formula	symmetry	method	real part of the dielectric function at 633 nm	absorptive part ε2 of the complex permittivity for 633 nm light
AmCe₂O₆	P3̄m1	DFT-r2SCAN	5.3	2.3